Calculated properties

Q: What does DFT-PBEsol give for a neutral Ti monovacancy (site 2 of 2) in titanium tantalum niobium carbide Ti4Ta3NbC8 [P-1] (cell size N_atoms = 32)?
A: The density of states N(E) averaged over approximately E_F ± 0.4 eV is 0.258 states/eV per atom.